rhombohedral Cd3B2S6 in #148; r²SCAN+rVV10; ρ 3.77 g/cm³; decomposition energy (negative if stable) 184 meV atom⁻¹; cohesive energy 3.65 eV per atom
orthorhombic SrZrO3 in #62, (1 0 0) surface plane; r²SCAN (remark: on (100), nearest to O and Zr); r2SCAN dissociative adsorption energy of H2 (adjacent fragments) -0.39 eV
orthorhombic MgHfB4 in #71, H_i; r²SCAN; H binding energy (one added atom) -0.82 eV; volume change on inserting one H atom 2.3 Å^3; total magnetic moment of the cell with one extra H atom relative to the pristine cell 0.00 μB
tetragonal LuCoC in #131, Cu as a dilute alloying solute; r²SCAN; solution enthalpy ΔH_sol of copper 0.31 eV; ΔH_sol(Cu) at saturation 0.45 eV; change in supercell volume due to one Cu atom 1.6 Å^3; change in heat of solution ΔH_sol on going from the elemental reference to saturation 0.15 eV